First-principles data

The fluorine–fluorine complex (F_{O}–F_{i}) in alpha-quartz SiO2 (most favourable atomic arrangement for each defect charge) was studied in HSE06 (remark: the pair may not be bound; not checked against measurements), where its (0/-2) charge transition level above the VBM at -1.5% hydrostatic volume change equals 7.088 eV, its (0/-2) charge transition level above the VBM at +1.5% hydrostatic volume change equals 7.113 eV, its (0/-2) charge transition level above the VBM at -2% biaxial strain in the (001) plane equals 7.060 eV, its (0/-2) charge transition level above the VBM at +2% biaxial strain in the (001) plane equals 7.129 eV, its Fermi level above EV at which the stable charge state changes between 0 and -2, for the lowest-energy defect orientation at -1% strain under uniaxial stress along [100] equals 7.105 eV and its Fermi level above EV at which the stable charge state changes between 0 and -2, for the lowest-energy defect orientation at +1% strain under uniaxial stress along [100] equals 7.108 eV.
Within HSE06, iridium incorporated on the zirconium sublattice (Ir_{Zr}) in monoclinic ZrO2 (most favourable atomic arrangement for each defect charge) (remark: the supercell may bias an open shell's anisotropy; not checked against measurements) is found to have a (0/-1) charge transition level above the VBM at -1.5% hydrostatic volume change of 2.645 eV, a (0/-1) charge transition level above the VBM at +1.5% hydrostatic volume change of 2.583 eV, a (0/-1) charge transition level above the VBM at -2% biaxial strain in the (001) plane of 2.824 eV, a (0/-1) charge transition level above the VBM at +2% biaxial strain in the (001) plane of 2.481 eV, an ε(0/-1) − E_VBM under [100] uniaxial stress at -1% strain of 2.650 eV and an ε(0/-1) − E_VBM under [100] uniaxial stress at +1% strain of 2.560 eV.
N on Si's site next to interstitial C in diamond cubic Si [Fd-3m] (in its lowest form at each charge) was studied in HSE06, where its (+1/0) charge transition level above the VBM at -1.5% hydrostatic volume change equals 0.404 eV, its (+1/0) charge transition level above the VBM at +1.5% hydrostatic volume change equals 0.443 eV, its defect level (+1/0) above Ev with -2% biaxial strain in the (001) plane, in the energetically preferred orientation equals 0.292 eV, its defect level (+1/0) above Ev with +2% biaxial strain in the (001) plane, in the energetically preferred orientation equals 0.288 eV, its Fermi level above EV at which the stable charge state changes between +1 and 0, for the lowest-energy defect orientation at -1% strain under uniaxial stress along [110] equals 0.345 eV and its Fermi level above EV at which the stable charge state changes between +1 and 0, for the lowest-energy defect orientation at +1% strain under uniaxial stress along [110] equals 0.389 eV.
Interstitial hydrogen (H_{i}) in 3C-SiC (most favourable atomic arrangement for each defect charge) was studied in HSE06 (remark: not checked against measurements), where its (+1/-1) charge transition level above the VBM at -1.5% hydrostatic volume change equals 1.754 eV, its (+1/-1) charge transition level above the VBM at +1.5% hydrostatic volume change equals 1.740 eV, its defect level (+1/-1) above Ev with -2% biaxial strain in the (001) plane, in the energetically preferred orientation equals 1.689 eV, its defect level (+1/-1) above Ev with +2% biaxial strain in the (001) plane, in the energetically preferred orientation equals 1.609 eV, its Fermi level above EV at which the stable charge state changes between +1 and -1, for the lowest-energy defect orientation at -1% strain under uniaxial stress along [110] equals 1.692 eV and its Fermi level above EV at which the stable charge state changes between +1 and -1, for the lowest-energy defect orientation at +1% strain under uniaxial stress along [110] equals 1.716 eV.
Within HSE06, the vacancy–hydrogen complex (V_{Zn}–H_{i}) in B4 ZnO (most favourable atomic arrangement for each defect charge) (remark: not checked against measurements) is found to have a (0/-1) charge transition level above the VBM at -1.5% hydrostatic volume change of 0.664 eV, a (0/-1) charge transition level above the VBM at +1.5% hydrostatic volume change of 0.727 eV, a (0/-1) charge transition level above the VBM at -2% biaxial strain in the (001) plane of 0.631 eV, a (0/-1) charge transition level above the VBM at +2% biaxial strain in the (001) plane of 0.761 eV, a Fermi level above EV at which the stable charge state changes between 0 and -1, for the lowest-energy defect orientation at -1% strain under uniaxial stress along [100] of 0.673 eV and a Fermi level above EV at which the stable charge state changes between 0 and -1, for the lowest-energy defect orientation at +1% strain under uniaxial stress along [100] of 0.691 eV.
Au on Si's site in beta-Si3N4 [P63/m] (in its lowest form at each charge) was studied in HSE06 (remark: the spin is unsure; the supercell may bias an open shell's anisotropy; not checked against measurements), where its (-1/-2) charge transition level above the VBM at -1.5% hydrostatic volume change equals 2.506 eV, its (-1/-2) charge transition level above the VBM at +1.5% hydrostatic volume change equals 2.312 eV, its (-1/-2) charge transition level above the VBM at -2% biaxial strain in the (001) plane equals 2.579 eV, its (-1/-2) charge transition level above the VBM at +2% biaxial strain in the (001) plane equals 2.259 eV, its Fermi level above EV at which the stable charge state changes between -1 and -2, for the lowest-energy defect orientation at -1% strain under uniaxial stress along [100] equals 2.408 eV and its Fermi level above EV at which the stable charge state changes between -1 and -2, for the lowest-energy defect orientation at +1% strain under uniaxial stress along [100] equals 2.390 eV.
Within HSE06, N on O's site in theta-Al2O3 [C2/m] (in its lowest form at each charge) (remark: the supercell may bias an open shell's anisotropy; its two charges lie on unlike sites or axes; not checked against measurements) is found to have a (0/-1) charge transition level above the VBM at -1.5% hydrostatic volume change of 2.677 eV, a (0/-1) charge transition level above the VBM at +1.5% hydrostatic volume change of 2.638 eV, a (0/-1) charge transition level above the VBM at -2% biaxial strain in the (001) plane of 2.672 eV, a (0/-1) charge transition level above the VBM at +2% biaxial strain in the (001) plane of 2.679 eV, an ε(0/-1) − E_VBM under [100] uniaxial stress at -1% strain of 2.660 eV and an ε(0/-1) − E_VBM under [100] uniaxial stress at +1% strain of 2.657 eV.
Nickel incorporated on the hafnium sublattice (Ni_{Hf}) in monoclinic HfO2 [P2_1/c, #14] (most favourable atomic arrangement for each defect charge) was studied in HSE06 (remark: the spin is unsure; the supercell may bias an open shell's anisotropy; not checked against measurements), where its (0/-1) charge transition level above the VBM at -1.5% hydrostatic volume change equals 0.994 eV, its (0/-1) charge transition level above the VBM at +1.5% hydrostatic volume change equals 1.017 eV, its (0/-1) charge transition level above the VBM at -2% biaxial strain in the (001) plane equals 1.072 eV, its (0/-1) charge transition level above the VBM at +2% biaxial strain in the (001) plane equals 0.954 eV, its ε(0/-1) − E_VBM under [100] uniaxial stress at -1% strain equals 1.015 eV and its ε(0/-1) − E_VBM under [100] uniaxial stress at +1% strain equals 0.982 eV.
Within HSE06, Au on Al's site in wurtzite AlN [P63mc] (in its lowest form at each charge) (remark: not checked against measurements) is found to have a (0/-1) charge transition level above the VBM at -1.5% hydrostatic volume change of 2.011 eV, a (0/-1) charge transition level above the VBM at +1.5% hydrostatic volume change of 1.970 eV, a (0/-1) charge transition level above the VBM at +2% biaxial strain in the (001) plane of 1.720 eV, a Fermi level above EV at which the stable charge state changes between 0 and -1, for the lowest-energy defect orientation at -1% strain under uniaxial stress along [100] of 2.071 eV and a Fermi level above EV at which the stable charge state changes between 0 and -1, for the lowest-energy defect orientation at +1% strain under uniaxial stress along [100] of 1.985 eV.
The carbon–silicon complex (C_{O}–Si_{Ga}) in β-Ga2O3 [C2/m, #12] (most favourable atomic arrangement for each defect charge) was studied in HSE06 (remark: the pair may not be bound; the supercell may bias an open shell's anisotropy; not checked against measurements), where its (+1/0) charge transition level above the VBM at -1.5% hydrostatic volume change equals 3.019 eV, its (+1/0) charge transition level above the VBM at +1.5% hydrostatic volume change equals 3.029 eV, its (+1/0) charge transition level above the VBM at -2% biaxial strain in the (001) plane equals 2.786 eV, its (+1/0) charge transition level above the VBM at +2% biaxial strain in the (001) plane equals 3.140 eV, its ε(+1/0) − E_VBM under [100] uniaxial stress at -1% strain equals 2.946 eV and its ε(+1/0) − E_VBM under [100] uniaxial stress at +1% strain equals 3.098 eV.
Within HSE06, palladium incorporated on the indium sublattice (Pd_{In}) in bixbyite In2O3 (most favourable atomic arrangement for each defect charge) (remark: the supercell may bias an open shell's anisotropy; not checked against measurements) is found to have a (+1/0) charge transition level above the VBM at -1.5% hydrostatic volume change of 2.332 eV, a (+1/0) charge transition level above the VBM at +1.5% hydrostatic volume change of 2.238 eV, a defect level (+1/0) above Ev with -2% biaxial strain in the (001) plane, in the energetically preferred orientation of 2.273 eV, a defect level (+1/0) above Ev with +2% biaxial strain in the (001) plane, in the energetically preferred orientation of 2.117 eV, a Fermi level above EV at which the stable charge state changes between +1 and 0, for the lowest-energy defect orientation at -1% strain under uniaxial stress along [110] of 2.265 eV and a Fermi level above EV at which the stable charge state changes between +1 and 0, for the lowest-energy defect orientation at +1% strain under uniaxial stress along [110] of 2.255 eV.
Within HSE06, the oxygen–oxygen complex (O_{C}–O_{C}) in cubic diamond (C) (most favourable atomic arrangement for each defect charge) is found to have a (+2/+1) charge transition level above the VBM at -1.5% hydrostatic volume change of 1.665 eV, a (+2/+1) charge transition level above the VBM at +1.5% hydrostatic volume change of 1.534 eV, a defect level (+2/+1) above Ev with -2% biaxial strain in the (001) plane, in the energetically preferred orientation of 1.334 eV, a defect level (+2/+1) above Ev with +2% biaxial strain in the (001) plane, in the energetically preferred orientation of 1.057 eV, a Fermi level above EV at which the stable charge state changes between +2 and +1, for the lowest-energy defect orientation at -1% strain under uniaxial stress along [110] of 1.495 eV and a Fermi level above EV at which the stable charge state changes between +2 and +1, for the lowest-energy defect orientation at +1% strain under uniaxial stress along [110] of 1.538 eV.
The lithium–zinc complex (Li_{Zn}–Zn_{Ga}) in monoclinic InGaZnO4 [P2/m, #10] (cation-ordered supercell, global-minimum configuration found per charge state) was studied in HSE06 (remark: the supercell may bias an open shell's anisotropy; not checked against measurements), where its (0/-1) charge transition level above the VBM at -1.5% hydrostatic volume change equals 0.626 eV, its (0/-1) charge transition level above the VBM at +1.5% hydrostatic volume change equals 0.772 eV, its ε(0/-1) − E_VBM under [100] uniaxial stress at -1% strain equals 0.636 eV and its ε(0/-1) − E_VBM under [100] uniaxial stress at +1% strain equals 0.758 eV.
As on N's site next to B on Ga's site in wurtzite GaN [P63mc] (in its lowest form at each charge) was studied in HSE06 (remark: not checked against measurements), where its (+1/0) charge transition level above the VBM at -1.5% hydrostatic volume change equals 0.640 eV, its (+1/0) charge transition level above the VBM at +1.5% hydrostatic volume change equals 0.659 eV, its (+1/0) charge transition level above the VBM at -2% biaxial strain in the (001) plane equals 0.613 eV, its (+1/0) charge transition level above the VBM at +2% biaxial strain in the (001) plane equals 0.594 eV, its Fermi level above EV at which the stable charge state changes between +1 and 0, for the lowest-energy defect orientation at -1% strain under uniaxial stress along [100] equals 0.578 eV and its Fermi level above EV at which the stable charge state changes between +1 and 0, for the lowest-energy defect orientation at +1% strain under uniaxial stress along [100] equals 0.617 eV.
Within HSE06, an oxygen interstitial (O_{i}) in cubic MgO [Fm-3m, #225] (most favourable atomic arrangement for each defect charge) (remark: the supercell may bias an open shell's anisotropy; not checked against measurements) is found to have a (+1/0) charge transition level above the VBM at -1.5% hydrostatic volume change of 0.576 eV, a (+1/0) charge transition level above the VBM at +1.5% hydrostatic volume change of 0.565 eV, a defect level (+1/0) above Ev with -2% biaxial strain in the (001) plane, in the energetically preferred orientation of 0.546 eV, a defect level (+1/0) above Ev with +2% biaxial strain in the (001) plane, in the energetically preferred orientation of 0.581 eV, a Fermi level above EV at which the stable charge state changes between +1 and 0, for the lowest-energy defect orientation at -1% strain under uniaxial stress along [110] of 0.534 eV and a Fermi level above EV at which the stable charge state changes between +1 and 0, for the lowest-energy defect orientation at +1% strain under uniaxial stress along [110] of 0.514 eV.
A vacancy on the arsenic sublattice (V_{As}) in cubic BAs (most favourable atomic arrangement for each defect charge) was studied in HSE06 (remark: the same atoms are lower as another defect; not checked against measurements), where its (+1/0) charge transition level above the VBM at -1.5% hydrostatic volume change equals 0.843 eV, its (+1/0) charge transition level above the VBM at +1.5% hydrostatic volume change equals 0.871 eV, its defect level (+1/0) above Ev with -2% biaxial strain in the (001) plane, in the energetically preferred orientation equals 0.653 eV, its defect level (+1/0) above Ev with +2% biaxial strain in the (001) plane, in the energetically preferred orientation equals 0.655 eV, its Fermi level above EV at which the stable charge state changes between +1 and 0, for the lowest-energy defect orientation at -1% strain under uniaxial stress along [110] equals 0.755 eV and its Fermi level above EV at which the stable charge state changes between +1 and 0, for the lowest-energy defect orientation at +1% strain under uniaxial stress along [110] equals 0.775 eV.